Calculated properties

Crystal; System; Theory; Remark; Solution energy (taking up bixbyite In2O3 and giving off monoclinic HfO2) [eV per In]
substrate-free HfO₂ film 6 cation layers thick, cut parallel to the (101) plane of the tetragonal P42/nmc crystal; indexed on a 3.6 × 3.6 × 5.2 Å cell, bare, doped with 2 In for Hf and 1 O vacancy per 45 Å² cell, dopants in the middle layers; one-shot HSE06 on r2SCAN+rVV10 orbitals and geometries; "not checked against measurements; the doped film is only metastable"; 0.905